According to DFT-LDA, tetragonal ZrTiIr2Co2Zn2 (P-4m2, tetragonal) (remark: doubtful: the average over energy may be far from the value at the Fermi level itself, and can even change the other way) has a density of states N(E) averaged over approximately EF ± 0.4 eV of 0.411 states/eV per atom.

At the r²SCAN level, trigonal Ru2Co3Ni5 (P3m1, trigonal) shows a density of states N(E) averaged over approximately EF ± 0.4 eV of 1.106 states/eV per atom, an electron spin polarization in an energy window around EF of -37.57 % and a largest local magnetic moment (spin contribution) of 2.019 μB.

At the HSEsol level, tetragonal Ba3SrMg4 (P4/mmm, tetragonal) shows a density of states N(E) averaged over approximately EF ± 0.4 eV of 0.826 states/eV per atom.

According to r2SCAN+SOC, Cl substituting for B (9-fold site) in Ba2Pd5B4 (C2/m) (1 in 12) has a density of states N(E) averaged over approximately EF ± 0.4 eV of 0.263 states/eV per atom.

According to rev-vdW-DF2, K3TiNb2O9 (P-3m1) has a density of states N(E) averaged over approximately EF ± 0.4 eV of 0.392 states/eV per atom.

At the r²SCAN level, a neutral Al-on-Ti antisite defect in tetragonal TiCrAl6 (P4/mmm, tetragonal) (supercell size: 32 atoms) shows a density of states N(E) averaged over approximately EF ± 0.4 eV of 0.369 states/eV per atom, an electron spin polarization in an energy window around EF of -8.98 %, a total spin magnetic moment of the cell of 8.521 μB and a largest local magnetic moment (spin contribution) of 2.691 μB.

According to BEEF-vdW, a neutral Ga vacancy in MgPd2Ga (P4/mmm) (32-atom cell) has a density of states N(E) averaged over approximately EF ± 0.4 eV of 0.386 states/eV per atom.

According to GGA-PBEsol, an As-for-P substitution (6-fold site) in hexagonal MgFe6P4 (P-6m2, hexagonal) (1 out of 12) has a density of states N(E) averaged over approximately EF ± 0.4 eV of 1.043 states/eV per atom.

According to DFT-LDA, a neutral H interstitial in hexagonal SrPdP (P-6m2, hexagonal) (supercell size: 24 atoms) (remark: doubtful) has a density of states N(E) averaged over approximately EF ± 0.4 eV of 0.401 states/eV per atom.

At the HSE level, V2W3N5 (Cm) shows a density of states N(E) averaged over approximately EF ± 0.4 eV of 0.409 states/eV per atom.

At the GGA-PBEsol level, Al4NP2Sb (Pmm2) shows a density of states N(E) averaged over approximately EF ± 0.4 eV of 0.164 states/eV per atom.

At the r2SCAN+SOC level, a neutral missing N atom (site 2 of 4) in monoclinic W2N3 (Cm, monoclinic) (supercell size: 30 atoms) shows a density of states N(E) averaged over approximately EF ± 0.4 eV of 0.190 states/eV per atom.